Simulation summary

We ran r²SCAN on SnPd₂Mg [Fm3̄m] and found that its formation energy from the elements is -0.67 eV atom⁻¹.
We ran r²SCAN on Ti₂Zr₈Sb₇ [P3̄1m] and found that its formation energy from the elements is -0.78 eV atom⁻¹.